When Ca$_{3}$MgSi$_{2}$ (Pmc2$_{1}$) is calculated with HSE, the computed lowest direct bandgap is 0.55 eV.
When Ti$_{3}$CrNiH$_{5}$ (Imm2) is calculated with r²SCAN, the computed VBM–CBM gap is 0.00 eV.